Task: estimate the r2SCAN result for BaMgPF [P4/nmm].
Answer: rms displacement of Ba along c at 298 K 0.099 Å, 298 K rms displacement ⟨u_⊥c²⟩^(1/2) of barium atoms 0.096 Å, rms displacement of Mg along c at 298 K 0.102 Å, 298 K rms displacement ⟨u_⊥c²⟩^(1/2) of magnesium atoms 0.087 Å, rms displacement of P along c at 298 K 0.095 Å and 298 K rms displacement ⟨u_⊥c²⟩^(1/2) of phosphorus atoms 0.087 Å

Task: estimate the r2SCAN result for La2ScVS6 [P21/c].
Answer: root mean square displacement (RMSD) of V along the crystallographic a axis at 298 K 0.084 Å, RMS atomic displacement (V, b axis, 298 K) 0.085 Å, rms displacement of V along c at 298 K 0.080 Å, root mean square displacement (RMSD) of S along the crystallographic a axis at 298 K 0.097 Å, RMS atomic displacement (S, b axis, 298 K) 0.092 Å and rms displacement of S along c at 298 K 0.094 Å

Task: estimate the r2SCAN result for CuS₇SnTb₃ [P6₃].
Answer: rms displacement of S along c at 298 K 0.102 Å and 298 K rms displacement ⟨u_⊥c²⟩^(1/2) of sulfur atoms 0.093 Å

Task: estimate the r2SCAN result for InS₄ScZn [Imma].
Answer: root mean square displacement (RMSD) of In along the crystallographic a axis at 298 K 0.106 Å, RMS atomic displacement (In, b axis, 298 K) 0.091 Å, rms displacement of In along c at 298 K 0.107 Å, root mean square displacement (RMSD) of S along the crystallographic a axis at 298 K 0.090 Å, RMS atomic displacement (S, b axis, 298 K) 0.090 Å and rms displacement of S along c at 298 K 0.092 Å